{"compound": "Ti4Ta4TeSe3", "space_group": "I4mm", "system": "on the lattice of Hf4Ta4TeSe3", "method": "r²SCAN+D3(BJ)", "mean distance to the nearest neighbour [Å]": 2.703, "mean distance from the Ti site to its first shell of neighbours [Å]": 3.034}
{"compound": "Ba3In2O6", "space_group": "I4/mmm, tetragonal", "system": "uniaxial [100] strain of +1.5%, laterally clamped", "method": "PET-OMAD-S (machine-learned potential)", "energy relative to the unstrained cell [meV/atom]": 1.684, "uniaxial stress, positive in tension [GPa]": 2.055}
{"compound": "CrCo4Al3", "space_group": "P4/mmm, tetragonal", "method": "MACE-MPA-0 (machine-learned potential)", "bulk modulus [GPa]": 179}
{"compound": "ordered Si0.5Sn0.5", "space_group": "I-4, tetragonal", "method": "PBEsol", "volume [Å³/atom]": 26.5}